First-principles data

LaZr2Ir2 (I4/mmm), at 3 GPa / hybrid DFT (HSE06) / calculated band gap 0.00 eV